crystal; symmetry; case; theory; γ_surf [J m⁻²]
CsTlClBr; P4mm, No. 99; (110) face, slab thickness = 10.3 Å; PBE; 0.07
AlB3N3P; Cm; (010) surface, 7.0 Å film; PBEsol; 1.18
InGa2Al2As5; R3m, No. 160; (11-20) face, slab thickness = 4.1 Å; PET-MAD-S 1.6 (machine-learned potential); 0.57
zinc silicon nitride; R3m, No. 160; (11-20) face, slab thickness = 6.1 Å; MACE-MPA-0 (machine-learned potential); 1.01